Computed values

Compound, Space group, Case, Method, Remark, Result
GeMn3, "Pm-3m, no. 221", "(3 1 1) facet, film thickness 5.4 Å", DFT-r2SCAN, doubtful, surface energy 1.4 J/m2
MgPt3, "I4/mmm, no. 139", -, DFT (LDA), -, density of states within about 0.4 eV of the Fermi level 0.703 states/eV per atom
Au2HfZr, "P4mm, no. 99", -, DFT-r2SCAN, -, lattice constant a 3.518 Å; lattice constant c 6.335 Å
PSSb, "P1, no. 1", -, r²SCAN+D3(BJ), -, theoretical band gap 1.2 eV